compound; method; remark; result
amorphous Al43Si38Zr10B9 oxide; r²SCAN; a learned potential made the glass; total dielectric constant (electronic + ionic) 7.76
non-crystalline Ta-Lu-O (cation ratio Ta:Lu = 64:36); r2SCAN with HSE06's shift; a learned potential made the glass; "computed Eg (Tauc) 4.85 eV; refractive index at 633 nm 2.029"
non-crystalline Si₀.₃₄₉B₀.₀₇C₀.₅₈₁:H (14 at.% H, 2.181 g/cc); r2SCAN with HSE06's shift; "a learned potential made the glass; this method failed a lab check: refractive index"; refractive index at 633 nm 2.451
amorphous zirconium-nickel (56 at.% Zr and 44 at.% Ni); r²SCAN; a learned potential made the glass; "volumetric mass density 7.365 g/cm^3; mean number of nearest neighbours 12.2; avg. bond length 2.912 angstrom; energy of formation ΔEf -0.269 eV per atom"
non-crystalline arsenic-selenium-sulfur (6 at.% As, 67 at.% Se and 27 at.% S); r2SCAN+rVV10; a learned potential made the glass; "volumetric mass density 3.638 g/cm^3; Young's modulus 10.5 GPa; mean number of nearest neighbours 2.06; avg. bond length 2.291 angstrom; energy of formation ΔEf 0.0861 eV per atom"
amorphous Si60Al40 oxynitride with 26% N; HSE; a learned potential made the glass; computed band gap including tail states 4.69 eV
non-crystalline Hf-Sc-La-O (cation ratio Hf:Sc:La = 54:25:21); r²SCAN; a learned potential made the glass; total dielectric constant (electronic + ionic) 21.3
non-crystalline germanium-antimony-selenium (25 at.% Ge, 20 at.% Sb and 55 at.% Se); r2SCAN+rVV10; a learned potential made the glass; "volumetric mass density 4.856 g/cm^3; Young's modulus 21.5 GPa; mean number of nearest neighbours 2.75; avg. bond length 2.523 angstrom; energy of formation ΔEf -0.155 eV per atom"